First-principles data

An ordered monolayer of the alkyne C14H26 (R-C≡CH → RCC* + ½ H2, R = dodecyl) on bare Cu(100) (5.26 molecules per nm², 2 per cell) was studied in rev-vdW-DF2 (remark: this kind of calculation missed its lab check), where its SAM thickness (uncoated surface's top atom to molecules' top atom, H atoms excluded) equals 16.2 Å. An ordered monolayer of the phosphonic acid C12H27O3P (R-PO(OH)2 → RPO3* + H2, R = dodecyl) on bare W(110) (4.04 molecules per nm², 2 per cell) was studied in rev-vdW-DF2 (remark: this kind of calculation missed its lab check), where its SAM thickness (uncoated surface's top atom to molecules' top atom, H atoms excluded) equals 14.3 Å.